Computed values

Ti4NiAg5 (#123) was studied in r²SCAN, where its heat of formation equals -0.1 eV atom⁻¹.